- ZrTiSi4 (space group P-1), (010) surface, 15.1 Å film: DFT-r2SCAN surface energy 1.67 J/m²
- La4YGa5 (space group P4/mmm), (101) surface plane, slab thickness = 10.8 Å: DFT-PBEsol surface energy 1.24 J/m²
- FeAs4 (space group C2/m), (110) surface, 10.5 Å film: r2SCAN+rVV10 (remark: doubtful: it includes the strain energy of another functional's geometry) surface energy 1.56 J/m²
- Y3RhAl3Sn2 (space group P-62m), (10-10) surface, 6.2 Å film: DFT-HSE06 (remark: doubtful: it includes the strain energy of another functional's geometry) surface energy 1.15 J/m²